First-principles data

formula, functional, remark, result
Ta(100)/cubic GeTe(100) stack, r2SCAN+rVV10 with HSE06 band edges, this method failed a lab check: a barrier's change between two metals on one substrate, electron barrier 0.42 eV; hole barrier -0.14 eV
CuZn on InGaP2(001), r2SCAN with HSE06 band edges, this method failed its lab check, electron barrier 0.86 eV; hole barrier 0.87 eV
interface between amorphous Nb0.7Ga0.3O2.2 and GaN, r2SCAN with hybrid band edges, a learned potential made the glass; this method failed a lab check: barrier for electrons, electron barrier 1.146 eV
MoP(0001)/trigonal Si3N4(10-10) stack, r2SCAN+rVV10 with HSE06 band edges, this method failed a lab check: a barrier's change between two metals on one substrate, electron barrier 4.13 eV; hole barrier 2.01 eV
interface between amorphous Si0.6Al0.4O1.8 and Si, r2SCAN with hybrid band edges, a learned potential made the glass; this method failed its lab check, electron barrier 2.548 eV; hole barrier 5.043 eV
α-FeSi2 contact on Ga2AsSb(110), r2SCAN with HSE06 band edges, this method failed a lab check: a barrier's change between two contacts on one III–V crystal; this method failed a lab check: a barrier's change between two nitrides or other such compounds on Si or Ge, electron barrier 0.29 eV; hole barrier 0.12 eV
interface between amorphous SiO1.22N0.52 and InAlAs2, r2SCAN with hybrid band edges, a learned potential made the glass; this method failed its lab check, electron barrier 2.611 eV; hole barrier 2.604 eV
ZrCr2 contact on F-terminated diamond(110), r2SCAN with HSE06 band edges, this method failed its lab check, electron barrier 2.28 eV; hole barrier 3.01 eV